Computed values

At the DFT (PBEsol) level, In4Al3P6Sb (Cm) (sheared by +3% between the [001] and [010] axes) (remark: without LO-TO splitting) shows a highest Γ-point phonon frequency of 426 1/cm.
According to optB88-vdW, SnPb3C2Ge2 (Pmm2) (-0.8% biaxial strain in the (001) plane) has a computed VBM–CBM gap of 0.00 eV.
At the TPSS level, Ta7Mo (Cmmm) (-1.6% biaxial strain parallel to (010)) shows a density of states within about 0.2 eV of the Fermi energy of 1.177 states/eV per atom.
According to LAK, SnCSi3 (Cm) has a density of states within about 0.4 eV of the Fermi energy of 0.087 states/eV per atom.
At the AM05 level, VAgGa2 (P4/mmm) shows a ΔHf of -0.12 eV atom⁻¹.
According to DFT (r2SCAN), YMoO3 (Pnma) (-1.2% uniaxial deformation along [001]) (remark: not the ground state) has a computed VBM–CBM gap of 0.63 eV.
At the LAK level, cubic Cs2AgBiBr6 shows an average volume per atom of 37.6 Å³/atom.
According to MACE-MPA-0 (machine-learned potential), Fe2InB2 (Cmmm) (remark: not the ground state) has a bulk modulus K of 160 GPa.
At the DFT (r2SCAN) level, TaNb6Pd (I4/mmm) shows an average volume per atom of 17.6 Å³/atom.
At the DFT (r2SCAN) level, Ca2GaSn (P4/mmm) shows a density of states within about 0.2 eV of the Fermi energy of 0.374 states/eV per atom and an average Fermi velocity of 8.435 10⁵ m/s.
According to HSE12s, CaAuZn2Sn (I4mm) (remark: without LO-TO splitting) has a highest Γ-point phonon frequency of 167 1/cm.
According to DSH, KNa2Au3P2 (R-3m) has a computed smallest valence-to-conduction band gap at the same k-point of 1.501 eV.
At the DFT (PBEsol) level, SnGeSeTe (P4mm) shows an average volume per atom of 27.1 Å³/atom.
At the DFT (r2SCAN) level, IrCoCuAl (F-43m) shows an average volume per atom of 12.6 Å³/atom.
According to r²SCAN+D4, Ga3AlNAs3 (Pm) has a ΔHf of -0.42 eV atom⁻¹.
At the HSE12 level, Bi3SbIn4O12 (Pm) (remark: doubtful) shows a hole conductivity effective mass (directional harmonic mean) of 2.912 m₀.
At the DFT (PBEsol) level, LaEuPo2 (P4/mmm) (sheared by +0.75% between the [001] and [100] axes) shows an average distance from each atom to its closest neighbor of 3.269 angstrom, a shortest Eu–neighbor distance in the first coordination shell of 3.269 angstrom and a first-shell Eu bond distance (max.) of 3.271 angstrom.
At the SevenNet-0 (machine-learned potential) level, KAgTe (P63/mmc) shows a ΔHf of -0.69 eV atom⁻¹.
At the DFT (r2SCAN) level, NiO (R-3m) (-3% [1-100] uniaxial strain, lateral dimensions fixed) shows a highest phonon frequency at q = 0 for the cell used in the calculation of 540.5 1/cm, a maximum atom-resolved spin moment of 1.579 Bohr magnetons, a strain energy Es of 9.288 meV/atom and a stress along the uniaxial loading direction (positive for tension) of -11.32 GPa. When unstrained NiO (NaCl type, rhombohedrally distorted, R-3m) is measured, the ordered moment is 1.8 μB (for Ni).
At the MACE-MPA-0 (machine-learned potential) level, Co6Zn3Si2Ge (Cmmm) shows an average volume per atom of 11.4 Å³/atom.
At the hybrid DFT (HSE06) level, Zn4VPN6 (Cm) shows a theoretical density of 5.373 g/cm3, an average distance from each atom to its closest neighbor of 1.791 angstrom, a cell parameter a of 5.496 angstrom, a unit-cell edge length b of 9.381 angstrom, a unit-cell parameter c of 5.125 angstrom and a ∠(a, c) of the conventional cell of 90.21 degrees.
According to DFT (LDA), TaRh2Al3 (P4mm) (remark: doubtful: the average over energy may be far from the value at the Fermi level itself, and can even change the other way) has a density of states within about 0.2 eV of the Fermi energy of 0.495 states/eV per atom.
At the PET-MAD-S 1.6+D3(BJ) (machine-learned potential) level, TlGaSSe (P63mc) (+2.4% biaxial strain in the (0001) plane) (remark: without LO-TO splitting) shows a highest Γ-point phonon frequency of 274 1/cm.
According to DFT (PBEsol), Fr2NaGaClF5 (I4mm) has an orientationally averaged electronic relative permittivity εr,∞ of 2.581, an orientationally averaged refractive index in the long-wavelength limit of 1.607 and an extraordinary minus ordinary refractive index of -0.015.
At the DFT (PBEsol) level, B3P2N (P3m1) (remark: without LO-TO splitting) shows a highest Γ-point phonon frequency of 1098 1/cm.
According to DFT (PBEsol), Zr2GeN (P63/mmc) has an average volume per atom of 15.5 Å³/atom.
At the DFT (PBEsol) level, In2GaAl3Sb6 (P3m1) shows a ΔHf of -0.08 eV atom⁻¹.
According to HSE12s, Ca2Rh3As (R-3m) (-1% biaxial strain parallel to (0001)) has an average volume per atom of 17.1 Å³/atom.
According to DFT (r2SCAN), Ca2MgTe3 (P-3m1) has an average volume per atom of 30.4 Å³/atom.
At the DFT (r2SCAN) level, CrSn4 (Im-3m) shows an average volume per atom of 25.6 Å³/atom.
At the hybrid DFT (HSE06) level, hcp Fe (+0.75% biaxial strain parallel to (11-20)) shows a wavenumber of the lowest-lying optical phonon at the Brillouin zone centre (negative if imaginary) of 255.4 1/cm.
At the r²SCAN+rVV10 level, Pb4HgS2Se3 (R3m) shows an electron band mass of 0.74 m₀.